DFT results

Formula; Space group; Method; Result
Na3OsO4(OH)2; P2_1/m; r²SCAN; "electron effective mass at 2° from [101] 4.9 m₀; effective mass of electrons in the [10−1] direction 30 m₀; electron effective mass along b 46 m₀"
La5Zn4In; P4/mmm; r²SCAN; heat of formation -0.39 eV atom⁻¹
Ta6WRh; I4/mmm; r²SCAN; "spectral extent of optical hyperbolicity 0.00 eV; mean imaginary part of the interband dielectric function from 800 to 2500 nm 48"
Zr4AlGeC2; P-6m2; r²SCAN; "colour parameter L* 73; colour parameter a* 2; CIE b* 2; C* value in CIELAB color space 3"
CeTh2N4; Pbam; HSE06; "calculated smallest direct band-gap energy Eg,dir 2.51 eV; calculated energy gap including spin-orbit interaction 1.72 eV; calculated minimum direct band gap with spin-orbit coupling 2.47 eV"
Cr4RhIr; F-43m; r²SCAN; "colour parameter L* 85; colour parameter a* 0.00; CIE b* -2; C* value in CIELAB color space 2"
RbLiSO4; P2_1/c; r²SCAN; "electron effective mass at 20° from [10−1] 0.56 m₀; electron effective mass at 21° from [101] 0.57 m₀; electron effective mass along b 0.62 m₀"
YPt7P2; I4/mmm; r²SCAN; "colour parameter L* 78; colour parameter a* 2; CIE b* 1; C* value in CIELAB color space 2"
Na2Mg5(PO4)4; P-1; r²SCAN; "electric field gradient Vzz at Na -0.71 ×10²¹ V/m²; EFG asymmetry parameter η at the Na site 0.84; unsigned quadrupole coupling constant (QCC) of Na 1.78 MHz; frequency of the uppermost Na NQR line 0.989 MHz"
LaNi2Sb2; C2/m; r²SCAN; "electric field gradient Vzz at La -5.07 ×10²¹ V/m²; EFG asymmetry parameter η at the La site 0.17; unsigned quadrupole coupling constant (QCC) of La 25.2 MHz; frequency of the uppermost La NQR line 5.39 MHz; electric field gradient Vzz at Ni 1.56 ×10²¹ V/m²; EFG asymmetry parameter η at the Ni site 0.82"
K2PbPuSe4; P2/m; r²SCAN+rVV10; net magnetic moment μ 0.00 μB/atom
Y4GaSnN; Cmcm; r²SCAN; "partial DOS of Y 4d states at EF per eV and Y atom 0.14; partial DOS of Ga 4s states at EF per eV and Ga atom 0.005; partial DOS of Ga 4p states at EF per eV and Ga atom 0.079; partial DOS of Sn 5s states at EF per eV and Sn atom 0.003; partial DOS of Sn 5p states at EF per eV and Sn atom 0.027; partial DOS of N 2p states at EF per eV and N atom 0.009"
Ti4NbC3N2; R-3m; r²SCAN; "unscreened plasma energy of the conduction electrons 5.20 eV; minimum unscreened ħω_p over polarizations 3.89 eV; energy of the lowest-lying plasmon 12.58 eV; solar absorptance αs (opaque) 45 %; luminous transmittance of a 10 nm thick film 51 %; spectral extent of optical hyperbolicity 0.00 eV"
LiCaCd2F8; Pmmm; HSE06; maximum magnitude of the atomic-sphere moment μ(F) 0.33 Bohr magnetons
NiFe2Se4; Cm; r²SCAN; net magnetic moment μ 0.25 μB/atom
Cs3AuH4; Imm2; r²SCAN+rVV10; "n-type DOS effective mass 1.1 m₀; effective density of states in the conduction band at 300 K 2.8e+19 cm^-3; energy separation to the next conduction band 0.18 eV; effective mass of a hole (m*h) 1.3 m₀; density of states effective mass of holes 2.7 m₀; effective DOS Nv (T = 300 K) 1.1e+20 cm^-3"
Lu2Ti2O5Se2; I4/mmm; r²SCAN; "hull distance 15 meV/atom; energy of cohesion 6.44 eV atom⁻¹; density 6.68 g/cm³"
PtCd; P4/mmm; r²SCAN; minimum Pt–Cd interatomic distance 2.85 Å
VAgGa; P4/nmm; r²SCAN; "electric field gradient Vzz at Ga -1.62 ×10²¹ V/m²; EFG asymmetry parameter η at the Ga site 0.00; unsigned quadrupole coupling constant (QCC) of Ga 6.72 MHz; frequency of the uppermost Ga NQR line 3.36 MHz"
ordered Ba0.25Sr0.75MnO3; P-6m2; r²SCAN+U; "modulus of elasticity in shear 79.1 GPa; elastic modulus (E) 199 GPa; Poisson's coefficient ν 0.26; density 5.64 g/cm³; K 136 GPa; universal anisotropy index (5G_V/GR + KV/KR − 6) 0.29"
BaCu3Ga; Imma; r²SCAN; "number of electrons in occupied 4p states per Ga atom 3.1; Ga 4p-band center vs. EF (occupied states) -2.45 eV"
Y3Pd13B2; P6/mmm; r²SCAN; electronic density of states at the Fermi level N(EF) 0.34 per eV per atom
LiAgP2; Cc; r²SCAN; E(VB) − E(VB−1) 0.63 eV
UNi2B2C; I4/mmm; r²SCAN; "colour parameter L* 78; colour parameter a* -1; CIE b* 3; C* value in CIELAB color space 3"